We ran SevenNet-0 (machine-learned potential) on rhombohedral AlAgF₆ in No. 148 and found that its bulk modulus is 32 GPa.
When LaYO3 in P-6m2 (+1.6% biaxial strain in the (0001) plane) is calculated with r2SCAN, the mean electron mass is 0.56 electron masses.
When Ag4SiGeS6 in P1 is calculated with AM05, the volume is 21.3 Å³ per atom.
We ran r2SCAN on orthorhombic ZrTi₅AlP₂ in No. 38 and found that its density is 4.742 g/cm³, its mean distance to the nearest neighbour is 2.588 Å, its lattice constant a is 3.602 Å, its lattice constant b is 11.81 Å, its lattice constant c is 6.908 Å and its mean distance from the P site to its 9 nearest neighbours is 2.679 Å.
When monoclinic Ga₂Al₃AsSb₄ in No. 8 is calculated with HSE06, the volume is 27.9 Å³ per atom.
We ran r2SCAN+D3(BJ) on trigonal ordered VSe₁.₇₅S₀.₂₅ in No. 156 (in the ferromagnetic phase) and found that its density of states within about 0.4 eV of the Fermi level is 0.464 states/eV per atom, its spin polarisation near the Fermi level is 68.47 % and its largest spin moment on one atom is 1.278 μB.
When tetragonal Na₂NiCl₅ in No. 107 is calculated with HISS (remark: doubtful: it relaxed to a cell whose proportions differ from the given one's by over 8%), the hole mass (harmonic mean over directions) is 1.633 m_e and the largest spin moment on one atom is 1.015 μB.
We ran AM05 on trigonal Ca₂TeF₂ in No. 164 ((112̄0) in-plane biaxial strain of -1.5%, no out-of-plane cell relaxation) and found that its mean electron mass is 0.56 electron masses.
When Zn2TiO4 in P4322 (+0.75% biaxial strain in the (001) plane) is calculated with rigid-ion Morse (force field), the energy relative to the unstrained cell is 0.742 meV/atom and the mean in-plane stress, positive in tension is 1.499 GPa.
When orthorhombic HfSc₂Pt₂Ag₃ in No. 38 is calculated with r2SCAN, the lattice constant a is 3.260 Å, the lattice constant b is 12.64 Å, the lattice constant c is 7.323 Å, the density is 10.81 g/cm³, the mean distance to the nearest neighbour is 2.765 Å and the shortest distance from Hf to its first shell of neighbours is 2.716 Å.
We ran r2SCAN on monoclinic Ag₃Au₃In₂ in No. 5 and found that its lattice constant a is 5.992 Å, its lattice constant b is 16.41 Å, its lattice constant c is 5.980 Å, its density is 12.93 g/cm³, its mean distance to the nearest neighbour is 2.909 Å and its β of the conventional cell is 91.18 °.
When trigonal ZrTaNb in No. 156 (under biaxial strain of -3.6% in the (0001) plane) is calculated with TM, the density of states within about 0.2 eV of the Fermi level is 1.288 states/eV per atom, the mean Fermi velocity is 3.093 10⁵ m/s, the energy relative to the unstrained cell is 38.15 meV/atom and the mean in-plane stress, positive in tension is -8.512 GPa.
We ran PET-MAD-S 1.6 (machine-learned potential) on rhombohedral BaRa₂Ga₃Si₃H₃ in No. 146 and found that its shear modulus (Hill average) is 29.10 GPa, its Young's modulus (Hill average) is 71.65 GPa, its elastic constant C11 is 95.50 GPa, its elastic constant C12 is 18.37 GPa, its elastic constant C13 is 28.00 GPa and its elastic constant C33 is 63.74 GPa.
We ran r2SCAN on SnPtS2Te2 in Imm2 (-1% uniaxial strain along [010]) and found that its density of states within about 0.4 eV of the Fermi level is 0.172 states/eV per atom, its energy relative to the unstrained cell is 0.423 meV/atom and its uniaxial stress, positive in tension is -0.522 GPa.
When monoclinic Sn₈TeO₇ in No. 8 is calculated with r2SCAN+rVV10, the theoretical band gap is 1.11 eV.
We ran HSE06 on orthorhombic Hf₂NbAl in No. 63 and found that its volume is 19.4 Å³ per atom.
When monoclinic ordered GeSe₀.₂₅Te₀.₇₅ in No. 8 is calculated with SCAN (remark: doubtful: it includes the strain energy of another functional's geometry), the energy of formation is -0.07 eV per atom.
When cubic CaCrF₆ in No. 225 (keeping the CaTiF₆ lattice) is calculated with vdW-DF-C09, the net moment is 0.25 μB per atom.
We ran HSE12 on rhombohedral CsRb₃Gd₄S₈ in No. 166 (keeping the CsRb₃Gd₄Se₈ lattice) and found that its bulk modulus is 25 GPa.
We ran HSE06@PBE on a sheet of SnSSe (remark: doubtful) and found that its ionization potential is 6.88 eV.
We ran PET-OMat-S (machine-learned potential) on EuPt5 in P6/mmm and found that its bulk modulus is 163 GPa.
When tetragonal Sc₄PtAg₃ in No. 123 is calculated with HSE06, the energy of formation is -0.57 eV per atom.
When monoclinic ordered Ga₀.₄Al₀.₆P in No. 8 (uniaxially strained by +1.5% along [100]) is calculated with N12, the onset of strong absorption (10 per μm) is 3.085 eV, the reflectance at 589 nm is 29.20 %, the refractive index at 589 nm is 3.351, the extinction coefficient at 589 nm is 0.002, the refractive index at 193 nm is 1.278 and the extinction coefficient at 193 nm is 2.782.
We ran PET-OMat-S (machine-learned potential) on orthorhombic CaNiSi₂ in No. 65 (remark: without LO-TO splitting) and found that its top optical phonon is 425 cm⁻¹.